Simulation summary

According to HSE06 on r2SCAN geometries, Hg-doped GaN (P63mc, 6.25% of Ga sites substituted, 2.7×10²¹ cm⁻³) (neutral dopants arranged periodically, fixed undoped r2SCAN cell, without spin-orbit interaction) (remark: not checked against measurements; the valence band edge is ill-defined) has a theoretical centroid of the lowest minority-spin in-gap impurity band above the VBM of 0.19 eV, a theoretical lower edge of the lowest minority-spin in-gap impurity band relative to the VBM of -0.18 eV, a theoretical minority-spin lowest impurity band in the gap, top above the valence band maximum of 1.39 eV, an electron occupation of the lowest spin-down (minority) impurity band in the gap of 89 %, a Hg site-projected fraction of the lowest minority-channel impurity band in the gap of 20 % and a projection of the lowest minority-spin in-gap impurity band onto the atoms adjacent to Hg of 52 %.